Calculated properties

beta-silicon nitride, Zn dopant on a Si site, charge -2, no free-carrier scattering, 1e20 defects/cm³, averaged over directions; HSE06 (partly with r2SCAN force constants) + T-matrix and Boltzmann transport (remark: the same calculation in r2SCAN missed its lab check on dopants that give free carriers; the defect's scattering is probably a little low; may not be converged in the phonon mesh; this method makes the pure crystal's conductivity far too high); added thermal resistivity at 300 K 8.0 m K/kW